Calculated properties

Compound	Symmetry	Case	Theory	Remark	Result
TiAl3	Cmmm	neutral Al-on-Ti antisite, 36-atom cell, Ti-rich	rev-vdW-DF2	doubtful: it includes the strain energy of another functional's geometry	formation energy 1.43 eV
MgZnSSe	P3m1	-	HSE	-	calculated band gap 2.76 eV